At the r²SCAN level, Hf3ZrO8 (Pm) shows an avg. distance from Hf to its 9 NNs of 2.266 Å and an avg. distance from Zr to its 9 NNs of 2.272 Å.